First-principles data

Q: What does GGA-PBEsol give for a single Ir adatom on Cu(110) under 1.5% of biaxial tension (remark: the same calculation in r2SCAN+rVV10 missed its lab check on metal adatoms; the adatom is metastable, as it's lower once it enters or rearranges the surface)?
A: The adsorption energy from the free atom (negative if bound) is -6.315 eV.

Task: estimate the r²SCAN+rVV10 result for a single Mo adatom on Ru(0001) with Zn in a quarter of its top layer (remark: this method missed its lab check on metal adatoms; the slab's magnetism may be an artefact; the added element's arrangement is assumed).
Answer: adsorption energy from the free atom (negative if bound) -5.066 eV

Task: estimate the HSE06+D3(BJ)//r²SCAN+rVV10 result for one adsorbed silver atom on a dimerized Si(100)-(2×1) surface whose dimer atoms each carry a single hydrogen atom (remark: the same calculation in r2SCAN+rVV10 missed its lab check on metal adatoms; it lies within the top layers, so is no ordinary adatom).
Answer: adsorption energy from the free atom (negative if bound) -1.076 eV

Q: What does r²SCAN+rVV10 give for a single Pt adatom on 1 ML pseudomorphic Pt/Ir(111) (remark: this method missed its lab check on metal adatoms; the added element's arrangement is assumed)?
A: The adsorption energy from the free atom (negative if bound) is -4.501 eV.

Task: estimate the RPBE result for a single Mn adatom on Ni(111) (remark: the same calculation in r2SCAN+rVV10 missed its lab check on metal adatoms).
Answer: adsorption energy from the free atom (negative if bound) -2.904 eV

Task: estimate the r²SCAN+rVV10 result for a single Ru adatom on bare W-terminated WC(0001) (remark: this method missed its lab check on metal adatoms).
Answer: adsorption energy from the free atom (negative if bound) -5.971 eV

Q: What does r²SCAN+rVV10 give for a single Ru adatom on Mo(110) with Mg in a quarter of its top layer (remark: this method missed its lab check on metal adatoms; the added element's arrangement is assumed)?
A: The adsorption energy from the free atom (negative if bound) is -6.272 eV.

Task: estimate the RPBE result for a single Ir adatom on Rh(111) under 3% of biaxial compression (remark: the same calculation in r2SCAN+rVV10 missed its lab check on metal adatoms; functionals disagree on its spin).
Answer: adsorption energy from the free atom (negative if bound) -4.381 eV

Q: What does RPBE give for a single Ru adatom on Co(0001) with Zn in a quarter of its top layer (remark: the same calculation in r2SCAN+rVV10 missed its lab check on metal adatoms; the added element's arrangement is assumed)?
A: The adsorption energy from the free atom (negative if bound) is -4.235 eV.

Q: What does r²SCAN+rVV10 give for a W adatom on Ta(110) (remark: this method missed its lab check on metal adatoms)?
A: The adsorption energy from the free atom (negative if bound) is -6.522 eV.

Q: What does GGA-PBEsol give for the silver adatom on graphene (remark: the same calculation in r2SCAN+rVV10 missed its lab check on metal adatoms)?
A: The adsorption energy from the free atom (negative if bound) is -0.103 eV.

Task: estimate the RPBE result for an adsorbed Ru monomer on a pseudomorphic Ta double layer on W(110) (remark: the same calculation in r2SCAN+rVV10 missed its lab check on metal adatoms; the added element's arrangement is assumed).
Answer: adsorption energy from the free atom (negative if bound) -6.149 eV

Task: estimate the HSE06+D3(BJ)//r²SCAN+rVV10 result for a single Ir adatom on clean GaN(10$\bar{1}$0) (remark: the same calculation in r2SCAN+rVV10 missed its lab check on metal adatoms).
Answer: adsorption energy from the free atom (negative if bound) -3.557 eV